DFT results

We ran DFT-r2SCAN on the 180° (010) wall between ferroelectric domains of Pca21 orthorhombic ZrO$_{2}$ (half-unit-cell shift of the polar layers, tetragonal pattern preserved, -1% biaxial strain transverse to the polar axis) (remark: not checked against measurements) and found that its domain wall energy per unit area is 280.1 mJ/m², its barrier for the whole wall to move one step, with oxygen staying in its cation tetrahedron is 43.7 mJ/m² and its polarization jump across the domain wall, O kept within its cation tetrahedron is 110.6 μC cm⁻². When the 180° domain wall on (010) in polar orthorhombic (Pca21) HfO2 (with the tetragonal pattern reversed and the polar layers shifted by half a cell, at +1% biaxial strain across the polar axis) is calculated with r²SCAN+rVV10 (remark: not checked against measurements), the domain wall energy per unit area is 429.8 mJ/m², the barrier for the whole wall to move one step, with oxygen staying in its cation tetrahedron is 249.8 mJ/m², the critical field for rigid domain-wall motion at 0 K with oxygen remaining in its cation tetrahedron is 14 MV/cm, the polarization jump across the domain wall, O kept within its cation tetrahedron is 101.3 μC cm⁻² and the expansion normal to the domain wall is 5 pm.